* BaNi2Si (P63/mmc): DFT (PBEsol) electronic DOS in a window of about ±0.4 eV centered on the Fermi energy 0.691 states/eV per atom
* tetragonal Y2CrAgC (P4/mmm, No. 123), neutral point defect v(Cr), 30 atoms/cell: DFT (PBEsol) electronic DOS in a window of about ±0.4 eV centered on the Fermi energy 0.626 states/eV per atom, spin polarisation in the vicinity of the Fermi level -12.61 %, total magnetization of the cell 9.337 μ_B, largest local spin magnetic moment μ_spin 1.997 μ_B